Within LDA, VTa3O10 (#6) (+3.6% (001) biaxial strain) is found to have a mean in-plane stress, positive in tension of 9.554 GPa. Within PBE, ordered Sn0.5Si0.5O2 (#22) (-3% biaxial strain in (001), no Poisson relaxation) is found to have a computed smallest direct gap of 2.490 eV. TiZr5N6 (#47) (-3% (001) biaxial strain) was studied in PBE, where its density of states within about 0.4 eV of the Fermi level equals 0.340 states/eV per atom. Within LAK, vanadium nitride (#216) is found to have an energy of formation of -0.95 eV per atom. Experiment gives VN (Fm-3m) a formation enthalpy of -217.2 kJ/mol (298 K).